Calculated properties

compound & space group & case & theory & remark & result \\
\hline
Ca$_3$MgIn$_4$ intermetallic & P4/mmm & (110)-oriented surface, 10.5 Å film & HSEsol & doubtful: it includes the strain energy of another functional's geometry & specific surface energy 0.6 J m-2 \\
Ti$_5$GeSi$_2$ & Fmmm & Sn atom occupying a Si lattice site ($\mathrm{Sn_{Si}}$), 1 in 8 & hybrid DFT (HSE06) & doubtful: it includes the strain energy of another functional's geometry & ΔE$_{sub}$ 2.0 eV \\
orthorhombic perovskite YLaO$_3$ & - & (001)-oriented surface, 8.8 Å film & DFT (r2SCAN) & - & specific surface energy 1.2 J m-2 \\
Sr$_2$NiPdIn$_2$ intermetallic & Pmn2$_1$ & - & DFT (r2SCAN) & - & volumetric mass density 6.533 g/cm³; ⟨d$_{NN}$⟩ 2.881 angstrom; lattice parameter a 4.543 angstrom; lattice parameter b 7.558 angstrom; cell parameter along the c axis 8.439 angstrom; Pd–neighbour distance averaged over the 9 closest atoms 3.061 angstrom \\
magnesium zinc scandium arsenide (Mg$_5$ZnSc$_3$As$_6$) & R3 & - & HISS & - & calculated E$_g$ 0.0 eV \\
Bi$_2$Sb$_2$Te$_3$Se$_3$ & - & two-dimensional crystal & WC & - & ionization potential (IP) 5.3 eV \\
Pt2B & Pnnm & (010) surface, 5.6 Å film & hybrid DFT (HSE06) & doubtful & near-Fermi-level density of states (DOS, window half-width ≈ 0.2 eV) 0.404 states/eV per atom \\
ScNiGa$_2$ intermetallic & Cmcm & (001)-oriented surface, 9.6 Å film & hybrid DFT (HSE06) & - & near-Fermi-level density of states (DOS, window half-width ≈ 0.2 eV) 0.444 states/eV per atom \\
Ag$_2$In intermetallic & Pnma & (010)-oriented surface, 8.4 Å film & r2SCAN+SOC & doubtful: it includes the strain energy of another functional's geometry & specific surface energy 0.8 J m-2 \\
palladium nickel silicide (PdNi$_2$Si$_2$) & P4/mbm & neutral vacant Ni site ($\mathrm{Va_{Ni}}$), 30-atom cell & MGGAC & - & near-Fermi-level density of states (DOS, window half-width ≈ 0.4 eV) 0.183 states/eV per atom \\
Cr$_2$Ir$_3$Rh$_9$Pd$_2$ intermetallic & Fmm2 & - & DFT (r2SCAN) & - & near-Fermi-level density of states (DOS, window half-width ≈ 0.4 eV) 1.041 states/eV per atom; spin polarization near the Fermi level 19.75 %; largest local spin magnetic moment μ$_{spin}$ 2.629 μ_B; ΔH$_{mix}$ relative to CrRh$_6$Pd (P4/mmm) and CrIr$_6$Pd (P4/mmm) -5.713 meV per atom \\
AlGaInB$_2$Sb$_5$ & Cm & - & DFT (r2SCAN) & - & ΔH$_{mix}$ relative to InGaAl$_3$Sb$_5$ (Cm) and InGaB$_3$Sb$_5$ (Cm) 43.99 meV per atom \\